Calculated properties

crystal & space group & system & method & remark & result \\
\hline
In-Ga-Zn oxide (amorphous, 5:1:6 metal atomic ratio) & - & Zn atom (with a share of the trapped electrons; neighbours O at 2.00, 2.24 and 2.26 Å; H at 1.67 Å; nearest metal Zn at 2.46 Å; 1.67 Å from the defect) at an O vacancy with one H 2.7 Å away (charge -1; as H on metal; the missing O was bonded to 1 In and 3 Zn; the metals nearest to the vacant site are Zn at 1.6 Å, Zn at 1.8 Å, In at 2.0 Å, Zn at 2.2 Å and Zn at 3.1 Å) & HSE06 ΔSCF on r²SCAN geometries & not checked against measurements; a learned potential made the glass; it may ionize in a larger cell; metals trap two of the electrons, and in HSE06 such forms are almost never as stable as charge +1; without the cell's charged background, about 0.2 eV higher per unit of positive charge & Zn 2p core-level shift (CLS) from the mean Zn binding energy in the pristine film -0.46 eV \\
loss of H⁺ and H$_2$O from [Y(C$_4$H$_5$O$_6$)(H$_2$O)$_6$]²⁺ to give [Y(C$_4$H$_4$O$_6$)(H$_2$O)$_5$]⁺ in aqueous solution & - & ligand, in any protonation state: L-tartrate & LC-ωPBE-D3(BJ)/SMD//B3LYP-D4 with no outer waters and a literature proton hydration energy & the same calculation in ωB97M-V/SMD missed its lab check; the method's mean absolute error on like measurements is 4.1 log units & dissociation constant (pKa, 25 °C) 0.8 \\
gas-phase ion-pair formation e⁻ + Sb(SiMe3)Cl2 → SbCl2⁻ + SiMe3⁺ + e⁻ & - & - & B2GP-PLYP-D3(BJ)//ωB97X-D3(BJ) & not checked against measurements; a ground state's spin is unsure & thermodynamic energy threshold E$_{thr}$ at 0 K 6.93 eV \\
Ge at the Σ9 (221)[1-10] symmetric tilt grain boundary in fcc Rh & - & one solute atom per 0.87 nm² & r2SCAN & only its sign was checked against measurements; the host has moments that may be an artifact & ΔW$_{sep}$ per solute atom (Rice-Wang), solute at the most stable site of either fracture surface, negative for embrittlement -0.97 eV; change in the Griffith work of interfacial separation due to the solute (most stable site on either fracture surface) -0.18 J/m2 \\
bare Re(0001) substrate & - & ordered monolayer of the carboxylic acid C9H18O2 (R-COOH → RCOO* + ½ H2, R = octyl), 4.36 molecules per nm², 2 per cell & BEEF-vdW on rev-vdW-DF2 geometries & not checked against measurements & reaction energy per molecule relative to the uncoated surface and gas-phase molecules (negative = favorable) -1.67 eV; work function of the unfunctionalized surface 5.23 eV \\
Ta$_4$N$_5$ & I4/m & Sn incorporated on the N sublattice (Sn$_{\mathrm{N}}$), the lowest of the inequivalent sites & r2SCAN & not checked against measurements & dissolution energy of Sn with bulk Sn and N$_2$ as reference states 7.11 eV \\
ordered Hf$_{0.5}$Zr$_{0.5}$O$_2$ & Pc & O self-interstitial complexed with W incorporated on the Hf sublattice (O$_{\mathrm{i}}$–W$_{\mathrm{Hf}}$), polar orthorhombic phase, Hf and Zr in alternate (001) planes, charge +1, spin 1/2, about C1 symmetry, nucleus: Zr with 8 O at 2.13 to 2.46 Å, 4.4 Å from the atom with the most spin & HSE06 & this charge is never the stable one & net unpaired spin inside the atomic Voronoi polyhedron 0.011 electrons; p contribution to the site's PAW-sphere spin magnetisation 0.001 electrons; d-projected spin magnetization within the atom's PAW sphere 0.005 electrons \\
α-cristobalite SiO$_2$(101) slab bearing 4.9 single silanols (≡Si-OH) per square nanometer of surface & - & band of the Hf-O stretch of OH bonded to Hf (mixed with the bend of OH bonded to Hf; the 3rd highest in wavenumber of 3 such; 2 modes per cell) at the reacting site before the step Hf-O-H* + AlMe3 → Hf-O-AlMe2* + CH4 (earlier: HfCl4 binds at O-H and loses Cl as HCl, then H2O replaces the grafted group's Cl with OH, releasing HCl (three times)), 1.6 nm² cell & PBEsol & - & d$_{avg}$ of the bonds involved in the stretching mode 2.028 angstrom \\
AlN (aluminium nitride) & P6$_3$mc & Na interstitial at a threading edge dislocation, Burgers vector 1/3⟨11-20⟩, line along [0001], glide plane (1-100), core structure: 4 ring, one defect per 10.0 Å of line & r2SCAN & - & distance between Na and its closest neighboring atom at the core, charge +1 2.25 angstrom; net atomic charge of Na at the dislocation core from Löwdin population analysis, charge state +1 0.85 e; core-centre distance of the minimum-energy site, charge +1 1.9 angstrom; Voronoi excess volume, before segregation, of its most favourable core site at charge +1 10.4 % \\
clean GaSb(110) surface & - & reaction Ga(CH3)3(g) → Ga(CH3)2* + CH3* (dissociative adsorption; Ga(CH3)2 goes to the Sb atom and CH3 to the Ga atom) at two bonded surface atoms (bare Ga and bare Sb), 1.58 nm² cell & transition-state theory on HSE06-D3(BJ)//r²SCAN+rVV10 & r2SCAN+rVV10 missed its lab check on barriers & log₁₀ of the rate of crossing the barrier from the gas, per free site, in s⁻¹, at p = 1 Torr and T = 550 °C 3.7; log₁₀ of the rate of crossing the barrier from the gas, per free site, in s⁻¹, at p = 1 Torr and T = 700 °C 3.1; log10 k (s⁻¹) for barrier crossing from the adsorbed state, 400 °C 10.0; log10 k (s⁻¹) for barrier crossing from the adsorbed state, 550 °C 10.3; log10 k (s⁻¹) for barrier crossing from the adsorbed state, 700 °C 10.6 \\
In-Ga-Zn oxide (amorphous, 1:3:2 metal atomic ratio) & - & Ga atom (bonded to 4 O; 3.66 Å from the defect) at an O vacancy with one H 2.2 Å away (charge -1; as H on metal; the missing O was bonded to 3 Ga; the metals nearest to the vacant site are Ga at 1.6 Å, Ga at 1.6 Å, Ga at 2.5 Å, Ga at 3.2 Å and Ga at 3.3 Å) & r2SCAN & such values missed their lab check; a learned potential made the glass; metals trap two of the electrons, and in HSE06 such forms are almost never as stable as charge +1 & ⁷¹Ga quadrupole coupling C_Q (eQV_zz/h) 28.0 MHz; EFG asymmetry parameter η 0.56 \\
Al(CH$_3$)$_3$I* + ZrI$_3$* → Al(CH$_3$)$_2$I* + Zr(CH$_3$)I$_3$* on the Al-terminated D023 ZrAl$_3$(110) surface & - & - & r²SCAN+rVV10//rev-vdW-DF2 & the same calculation in rev-vdW-DF2 missed its lab check; an adsorbate has partly split; the saddle is only one stage's, and another may be higher; the barrier may be too low, as DFT didn't follow the whole path; DFT didn't follow the whole path & barrier height from the separately adsorbed reactants 0.34 eV \\
In-Ga-Zn oxide (amorphous, 3:2:1 metal atomic ratio) & - & In atom (bonded to 6 O; 3.66 Å from the defect) at interstitial H (charge +1; as a hydroxyl; nearest metals Ga at 2.4 Å, In at 2.6 Å, Ga at 2.7 Å, Ga at 2.7 Å and In at 3.2 Å) & LAK on r²SCAN geometries & such values missed their lab check, which had only other elements; a learned potential made the glass & nuclear quadrupole interaction constant C_Q(¹¹⁵In) -165 MHz \\
monoclinic HfO$_2$(001) after amination, with bridge-bonded NH$_2$ at 3.8 nm⁻² and bridge-bonded OH at 3.8 nm⁻² & - & surface Hf atom (bonded to 6 O, and to O of the adsorbate; 1.6 Å below the adsorbate-free surface's top heavy atom) beside reacted HCOOH (split into CHO2 (on Hf) and H (on N)), coverage 0.95 per nm² & r²SCAN on r²SCAN+rVV10 geometries & the surface is metastable, as it has a lower form; other products may be lower & ground-state QTAIM charge of Hf 2.63 e; final-state partial charge on Hf from Bader analysis, including the charge of the core hole 2.78 e \\
Pd/Ag(100), single adatom at a close-packed step & - & - & r²SCAN+rVV10 & this method missed its lab check on metal adatoms & atomic adsorption energy at the ascending step edge, relative to the free atom (negative if bound) -3.893 eV \\
aqueous ScCl$_2$(H$_2$O)-NHSc(OH)$_2$(H$_2$O) + H$_3$PO$_4$ reaction (Sc–N cleavage, ScN cluster model) & - & 3 further explicit waters, etchant at 1 mol/L, a path on which the metal first binds the new group & ωB97M-V/SMD//B3LYP-D4 & this method missed its lab check; includes the metal's uptake of water; the metal may hold too few waters; forms with a further bridge, which can be much lower, were left out & electronic energy of the reactant complex relative to the isolated reactants -211.2 kJ/mol; TS1 electronic energy relative to the free reactants (Sc-O bond forms) -180.3 kJ/mol; electronic energy of the intermediate (bond intact, new non-water ligand on the metal) relative to separated reactants -249.8 kJ/mol; electronic energy of the product complex relative to the isolated reactants -295.0 kJ/mol \\
gas-phase silylation reaction NiCl$_2$ + Si$_2$Cl$_6$ → Ni(SiCl$_3$)Cl + SiCl$_4$ & - & - & r²SCAN-D4//ωB97X-D3(BJ) & not checked against measurements; an atom bridges the metal and another atom in the product & H(products) − H(reactants) at 298 K -11.1 kJ/mol \\
a single Y adatom on Au(100) & - & - & PBEsol & the same calculation in r2SCAN+rVV10 missed its lab check on metal adatoms; the adatom is metastable, as it's lower once it enters or rearranges the surface & E$_{ads}$ (vs. isolated atom, negative = bound) -5.845 eV \\
amorphous Ga-Zn-O with Ga:Zn = 5:1 & - & O atom (bonded to 2 Ga and 2 Zn; 3.83 Å from the defect) at an O vacancy holding one H (charge +1; as H on metal; the missing O was bonded to 3 Ga; nearest metals Ga at 1.6 Å, Ga at 1.9 Å, Ga at 3.0 Å, Ga at 3.2 Å and Ga at 3.6 Å) & HSE06 on r²SCAN geometries & such values missed their lab check; a learned potential made the glass; includes a lasting rearrangement of the glass & C_Q(¹⁷O) 4.34 MHz \\
Si(110), with one H on each top Si atom & - & etch step (*Si)Si(OH)3 + H2O2(g) → *Si(OH) + Si(OH)4(g) (H2O2 breaking the last Si-Si back bond; once the site has reacted with 2 H2O), 1.25 nm² cell & r²SCAN+rVV10 & - & transition-state Si-O distance, shorter of the two bonds made 2.86 angstrom; Si···O distance in the TS, longer of the two bonds that form 3.05 angstrom; TS bond distance of the O–O bond cleaved in the reaction 1.54 angstrom; TS bond distance of the Si–Si bond cleaved in the reaction 2.75 angstrom; lower-bound value of the transition structure's imaginary frequency 201 cm-1 \\
amorphous Ga-Zn oxide (Ga:Zn = 1:1) & - & Zn atom (neighbours O at 1.96, 2.01, 2.02 and 2.03 Å; nearest metal Zn at 2.80 Å; 1.61 Å from the defect) at an O vacancy (charge +2; the missing O was bonded to 2 Ga and 1 Zn; nearest metals Zn at 1.6 Å, Ga at 2.2 Å, Ga at 2.6 Å, Zn at 3.2 Å and Ga at 3.3 Å) & r2SCAN & not checked against measurements; a learned potential made the glass; includes a lasting rearrangement of the glass; without the cell's charged background, about 0.2 eV higher per unit of positive charge; with the core hole its sign may differ & Zn 1s binding energy shift in the initial-state approximation, relative to the Zn mean in the pristine film 0.67 eV; Zn 1s binding energy shift in the initial-state approximation, relative to the same atom without the defect 0.51 eV \\
wurtzite GaN & P63mc & In on Ga's site next to interstitial Be, charge +2, Cs symmetry, local vibrational mode: the 3rd highest of 5, in a phonon gap & RPBE at r²SCAN's lattice & its lab check passed, but had no case like this & vibrational frequency in the harmonic approximation 480 cm-1 \\
4H-carborundum & - & C vacancy complexed with Ti incorporated on the Si sublattice (V$_{\mathrm{C}}$–Ti$_{\mathrm{Si}}$), 4H polytype, charge +2, on the C site with 4 Si at 1.88 to 1.90 Å and the Si site with 4 C at 1.88 to 1.89 Å, atom: Ti with 3 C at 1.99 to 2.04 Å, part of the defect & r2SCAN & the vacancy's electrons may be shared out unevenly & Ti Bader charge q (ground state) 1.68 e \\
Cu$_2$O (dicopper oxide) & Pn$\bar{3}$m & O vacancy complexed with N incorporated on the O sublattice (V$_{\mathrm{O}}$–N$_{\mathrm{O}}$), charge 0, Cs but nearly C2v symmetry & HSE06 at r²SCAN's lattice & - & average N–Cu bond length over 4 bonds to the defect N 1.806 angstrom \\
attack of aqueous HF$_2$⁻, accompanied by NH$_4$⁺, that breaks the Ge–Ge bond of the Ge cluster model GeH(GeH$_3$)$_2$-GeH$_3$ & - & 3 further explicit waters, etchant at 1 mol/L, its parts already together, direct path with no adduct & ωB97M-V/SMD//B3LYP-D4 & this method missed its lab check & electronic energy of the reactant complex relative to the isolated reactants -31.7 kJ/mol; electronic energy of the post-cleavage intermediate (new group on the central atom) minus the sum of the electronic energies of the isolated reactants 101.2 kJ/mol; electronic energy of the product complex relative to the isolated reactants -9.9 kJ/mol \\
c-indium sesquioxide & - & P incorporated on the O sublattice (P$_{\mathrm{O}}$), charge +3, P relaxed off the site, like an interstitial beside a vacancy & PBEsol & - & P–O distance for the 2 nearest O atoms among the neighbors of P and of its initial site 1.64 angstrom; P–O bond-stretching force constant k (2 closest O among the neighbours of P and of its original site) 19.5 eV/Å²; distance r(P–In) to the nearest In (counting atoms neighbouring P or its initial position) 2.46 angstrom; P–In stretching force constant for the nearest In among the neighbors of P and of its initial site 8.8 eV/Å²; P–In distance for the 2nd nearest In atom among the neighbors of P and of its initial site 2.75 angstrom; longitudinal force constant between P and the 2nd nearest of the In atoms neighboring it or its starting site 3.6 eV/Å² \\
diffusion of the interstitial O along the coincidence interface of NiAl(110) with Ta-terminated WC-type TaN(0001) & - & matched at 13:20 surface cells, rotated by 16.1°, TaN strained by 1.5% and -0.6% & RPBE & the same calculation in r2SCAN missed its lab check; an idealized interface & defect segregation energy with respect to bulk NiAl (negative = bound) -2.24 eV \\
TaN (tantalum mononitride) & P$\bar{6}$m2 & suspended (10$\bar{1}$0)-oriented film, 3.05 nm in thickness,, 24 atomic layers, unlike faces with the top one Ta-terminated & r2SCAN & not checked against measurements & energy ΔE above the bulk crystalline phase (T = 0 K) 0.134 eV per atom; excess energy per unit nominal surface area at 0 K 3.05 J/m2 \\
an extra He atom in amorphous Ti35Al15N50 & - & in one cell, at the highest saddle of the easiest endless path, with nearby atoms Ti 1.81, Ti 1.93, N 2.02, N 2.08 Å away, without zero-point energy & r2SCAN & not checked against measurements; for H in metallic glasses such barriers are mostly above the measured ones; a learned potential made the glass & activation energy of permeability per atom relative to He gas 2.88 eV; diffusion energy barrier 1.97 eV \\
bare rutile SnO2(110) & - & ordered monolayer of the carboxylic acid C12H25NO2 (R-COOH → RCOO* + H*, R = 11-aminoundecyl, H* on a surface anion) & BEEF-vdW on rev-vdW-DF2 geometries & not checked against measurements; sensitive to the slab's thickness; a small difference, which magnifies errors & reaction energy ΔE$_r$ per molecule inserted into the monolayer (from 2.33 to 3.11 molecules/nm², negative if downhill) -2.3 eV \\
monoclinic zirconium oxide & P2$_1$/c & Sr incorporated on the Zr sublattice complexed with Ge incorporated on the Zr sublattice (Sr$_{\mathrm{Zr}}$–Ge$_{\mathrm{Zr}}$), charge -1, spin 1/2, about C1 symmetry, nucleus: O with 3 Zr at 2.06 to 2.14 Å, 2.71 Å from the atom with the most spin & DD-PBE0 on HSE06 geometries & this charge is never the stable one & isotropic hyperfine parameter a for ¹⁷O -4.20 MHz; anisotropic ¹⁷O hyperfine coupling constant b (A∥ = a + 2b) -3.24 MHz; quadrupolar coupling constant χ of oxygen-17 -0.56 MHz; net unpaired spin inside the atomic Voronoi polyhedron 0.018 electrons \\
bilayer of boron phosphide on WSSe (S-W-Se from the bottom) midway between AbA Ba and AbA Cb stacking & - & sites lettered from the bottom, anions in capitals, strained to a common lattice & optB86b-vdW & not checked against measurements; sensitive to the choice of valence shells & total energy relative to AbA Ba stacking -3.70 meV per unit cell; interlayer separation measured between the facing planes of atoms 3.524 angstrom \\